Calculated properties

We ran one-shot HSE06 on r2SCAN+rVV10 orbitals and geometries on a freestanding Hf₀.₅Zr₀.₅O₂ membrane with (101) faces and 8 cation layers, derived from the tetragonal P42/nmc polymorph (hkl for a 3.6 × 3.6 × 5.2 Å cell, Hf/Zr planes alternating, 4 × (O → 2 F) per face per 45 Å²) (remark: this method missed its lab check; it may have no barrier to the lower form; only metastable; the k-mesh can miss a band edge) and found that its ionization energy from the bulk VBM at the surface with the higher vacuum level is 9.03 eV and its bulk-based ionization potential (IP) of the surface with lower E_vac is 8.93 eV.

When a freestanding ZrO₂ membrane with (010) faces and 5 cation layers, derived from the monoclinic P21/c polymorph (adsorbate-free) is calculated with one-shot HSE06 on r2SCAN+rVV10 orbitals and geometries (remark: not checked against measurements; the k-mesh can miss a band edge), the VBM depth below the mean vacuum level of the two faces is 8.77 eV and the EA (average of both surfaces) is 4.03 eV.